Calculated properties

Calculations on LaPt2Y(010) in Amm2 (film 11.5 angstroms in thickness) with DFT-PBEsol yield a computed band gap of 0.00 eV.